DFT results

formula  space group  case  method  remark  result
monoclinic ordered Cd0.75Zn0.25Te  Cm  -3% biaxial strain parallel to (001)  DFT-PBEsol  -  hole mass (harmonic mean over directions) 0.191 m_e; energy relative to the unstrained cell 11.73 meV/atom; mean in-plane stress, positive in tension -1.880 GPa
CsPt2Se3  R-3m  +1% biaxial strain in the (10-10) plane  DFT (LDA)  -  hole mass (harmonic mean over directions) 0.918 m_e; energy relative to the unstrained cell 0.912 meV/atom; mean in-plane stress, positive in tension 0.577 GPa
orthorhombic MgZr2O5  Cmcm  -  PBE+D2  doubtful  hole mass (harmonic mean over directions) 1.177 m_e
monoclinic PbSiBr6  C2  -  revPBE+D3(BJ)  -  hole mass (harmonic mean over directions) 1.540 m_e